At the r2SCAN+rVV10 level, MgC in P-3m1 shows a volume of 15.5 A^3/atom.
According to r2SCAN+rVV10, InGaS in P-3m1 has a volume of 23.2 A^3/atom.